DFT results

Crystal  Symmetry  Theory  Result
Rb$_{3}$EuF$_{7}$  Cm  r2SCAN  electron density of states mass 13 m_e; effective density of conduction states at 300 K 1.2e+21 per cm³; distance to the next conduction band of its spin 0.22 eV; distance to the conduction bottom of the other spin 3.79 eV; hole mass 22 m_e; hole density of states mass 11 m_e
LiPbI$_{3}$  P2$_{1}$/m  r2SCAN+rVV10  electron density of states mass 0.75 m_e; effective density of conduction states at 300 K 1.6e+19 per cm³; distance to the next conduction band 0.10 eV; hole mass 1.4 m_e; hole density of states mass 3.8 m_e; effective density of valence states at 300 K 1.9e+20 per cm³
Cs$_{2}$PO$_{4}$  P2$_{1}$/m  r2SCAN+rVV10  electron density of states mass 4.8 m_e; effective density of conduction states at 300 K 2.6e+20 per cm³; distance to the next conduction band of its spin 0.08 eV; hole mass 6.0 m_e; hole density of states mass 2.9 m_e; effective density of valence states at 300 K 1.3e+20 per cm³
Rb$_{2}$N$_{2}$Cl  C2/m  r2SCAN+rVV10  electron density of states mass 5.5 m_e; effective density of conduction states at 300 K 3.3e+20 per cm³; distance to the next conduction band of its spin 0.13 eV; hole mass 2.3 m_e; hole density of states mass 4.8 m_e; effective density of valence states at 300 K 2.6e+20 per cm³
Na$_{2}$CaMnF$_{6}$  R3  r2SCAN+U  electron density of states mass 0.36 m_e; effective density of conduction states at 300 K 5.5e+18 per cm³; distance to the next conduction band of its spin 3.20 eV; distance to the conduction bottom of the other spin 0.38 eV; hole mass 27 m_e; hole density of states mass 23 m_e
InMoSbO$_{6}$  P4$_{2}$nm  r2SCAN  electron density of states mass 5.0 m_e; effective density of conduction states at 300 K 2.8e+20 per cm³; distance to the next conduction band of its spin 0.00 eV; hole mass 9.2 m_e; hole density of states mass 9.5 m_e; effective density of valence states at 300 K 7.3e+20 per cm³
C$_{24}$H$_{35}$I$_{2}$NO$_{5}$  P1  r2SCAN+rVV10  electron density of states mass 12 m_e; effective density of conduction states at 300 K 1e+21 per cm³; distance to the next conduction band 0.05 eV; hole mass 36 m_e; hole density of states mass 11 m_e; effective density of valence states at 300 K 8.6e+20 per cm³
Ba(SH)2  Pnma  r2SCAN  electron density of states mass 1.7 m_e; effective density of conduction states at 300 K 5.4e+19 per cm³; distance to the next conduction band 0.39 eV; hole mass 3.3 m_e; hole density of states mass 4.8 m_e; effective density of valence states at 300 K 2.7e+20 per cm³